crystal; space group; system; theory; energy relative to the unstrained cell [meV/atom]; mean in-plane stress, positive in tension [GPa]
TiO2; P3121; +1.2% biaxial strain in the (0001) plane; MACE-MPA-0 (machine-learned potential); 0.975; 0.615